Calculated properties

(0001)-oriented AlN with three-quarters of a monolayer of fluorine atoms, referenced to the topmost aluminum layer, surface Al atom (bonded to 3 N; 1.9 Å below the adsorbate-free surface's top heavy atom) beside intact adsorbed InMe3, coverage 1.00 per nm² | HSE06 ΔSCF on r2SCAN+rVV10 geometries (remark: its lab check passed, but had no case like this; the slab has an unscreened polarization field; partly dissociated, with a bond stretched by over 18%; the slab's own field lowers the top's lines by roughly 0.55 eV against the substrate's; its calibration, in a metal, may not carry over; at best metastable, as a reacted form is lower; a bond of the surface opens) | core-level Al 2p3/2 binding energy (from the vacuum level of the adsorbate-free surface, calibrated to one measured line) 80.68 eV
pristine α-Al2O3(0001), surface Al atom (bonded to 3 O, and to Cl of the adsorbate; 0.4 Å above the adsorbate-free surface's top heavy atom) beside reacted WOCl4 (split into Cl2OW (on Al and O) and 2 × Cl (on Al)), coverage 0.73 per nm² | r2SCAN ΔSCF on r2SCAN+rVV10 geometries (remark: its lab check passed, but had no case like this; its calibration, in a metal, may not carry over; other products may be lower) | core-level Al 2p3/2 binding energy (from the vacuum level of the adsorbate-free surface, calibrated to one measured line) 79.08 eV